Simulation summary

Compound, Symmetry, Case, Functional, Result
Ru1 Sn1 Te1, "P21/c, No. 14", "(100) surface plane, terminated by Te over Ru", r²SCAN, outward shift δz of outer Te atoms with respect to mid-slab 0.10 angstrom
Bi1 S3 Sc1, "P21/m, No. 11", "(10-2) surface plane, terminated by S over ScS", r2SCAN+rVV10, outward shift δz of outer S atoms with respect to mid-slab 0.02 angstrom
ordered Hg0.25Zn0.75Se, "Pmn21, No. 31", "(010) surface plane, terminated by HgZnSe over Se", r2SCAN+rVV10, outward shift δz of outer Zn atoms with respect to mid-slab -0.61 angstrom; outward shift δz of outer Hg atoms with respect to mid-slab -0.54 angstrom; outward shift δz of outer Se atoms with respect to mid-slab 0.18 angstrom
Ta5B6, Cmmm, "(010) surface, ending in B over Ta, Ta, B and B", r²SCAN, outward shift δz of outer B atoms with respect to mid-slab -0.21 angstrom
O6 Sr3 W1, "C2/m, No. 12", "(110) surface plane, terminated by a half layer of Sr over O", r²SCAN, outward shift δz of outer Sr atoms with respect to mid-slab -0.35 angstrom
As1 Nb3, "P42/n, No. 86", "(110) surface plane, terminated by Nb over Nb and Nb", r²SCAN, outward shift δz of outer Nb atoms with respect to mid-slab -0.41 angstrom
Bi1 S2, "P21, No. 4", "(100) surface plane, terminated by S over S and BiS", r2SCAN+rVV10, outward shift δz of outer S atoms with respect to mid-slab -0.10 angstrom
Ce2 O2 Te1, "I4/mmm, No. 139", "(001) surface plane, terminated by a half layer of Te over Ce", r²SCAN, outward shift δz of outer Te atoms with respect to mid-slab -0.29 angstrom
NaH2AsO4·H2O, P21/m, "(101) surface, ending in half a plane of H over 2 O", r2SCAN+rVV10, outward shift δz of outer H atoms with respect to mid-slab 0.00 angstrom
C3 Cr2 Hf2, "C2/m, No. 12", "(31-1) surface plane, terminated by Cr over Hf2C3", r²SCAN, outward shift δz of outer Cr atoms with respect to mid-slab -0.29 angstrom
B1 O3 P1 Sr3, "P63/mmc, No. 194", "(0001) surface plane, terminated by a half layer of P over Sr", r²SCAN, outward shift δz of outer P atoms with respect to mid-slab -0.29 angstrom
Ca2 O4 Pd1, "Pbam, No. 55", "(110) surface plane, terminated by Ca over O and O", r²SCAN, outward shift δz of outer Ca atoms with respect to mid-slab -0.30 angstrom
Ba1 La1 O1, "P4/nmm, No. 129", "(101) surface plane, terminated by La over O", r2SCAN+rVV10, outward shift δz of outer La atoms with respect to mid-slab -0.12 angstrom
As1 P2 Te3 Y6, "C2/m, No. 12", "(001) surface plane, terminated by a half layer of Te over 3 Y", r2SCAN+rVV10, outward shift δz of outer Te atoms with respect to mid-slab -0.02 angstrom
F6 Ga2 Mn1, "C2/c, No. 15", "(010) surface plane, terminated by 2 F over 2 F and 2 Ga", r2SCAN+U, outward shift δz of outer F atoms with respect to mid-slab -0.85 angstrom
Cu2 H2 Na1 O10 Se2, "C2/m, No. 12", "(20-1) surface plane, terminated by O over O, Se and H", r²SCAN, outward shift δz of outer O atoms with respect to mid-slab -0.30 angstrom
CaBe2Ge2-type SrPd2Sb2, -, "(101) surface plane, terminated by Sr over PdSb", r²SCAN, outward shift δz of outer Sr atoms with respect to mid-slab -0.41 angstrom
Ga4 Sc1 V2, "I4/mmm, No. 139", "(101) surface plane, terminated by 2 Ga over V", r²SCAN, outward shift δz of outer Ga atoms with respect to mid-slab 0.03 angstrom
Mo1 Nb2 Rh1, "P4/mmm, No. 123", "(101) surface plane, terminated by a half layer of Mo over Nb", r²SCAN, outward shift δz of outer Mo atoms with respect to mid-slab -0.21 angstrom
Br3 Sm1, "Cmcm, No. 63", "(010) surface plane, terminated by Br over 2 Br", r2SCAN+rVV10, outward shift δz of outer Br atoms with respect to mid-slab 0.01 angstrom
ZrS, P4/nmm, "(110) surface, ending in ZrS over ZrS", r²SCAN, outward shift δz of outer Zr atoms with respect to mid-slab -0.22 angstrom; outward shift δz of outer S atoms with respect to mid-slab 0.23 angstrom
TbCuS2, P21/c, "(102) surface, ending in Cu over Tb", r²SCAN, outward shift δz of outer Cu atoms with respect to mid-slab -0.81 angstrom
Sc4S, R-3m, "(10-11) surface, ending in Sc over Sc and S", r²SCAN, outward shift δz of outer Sc atoms with respect to mid-slab -0.26 angstrom
SrAg2, Imma, "(101) surface, ending in Sr over 2 Ag", r²SCAN, outward shift δz of outer Sr atoms with respect to mid-slab -0.30 angstrom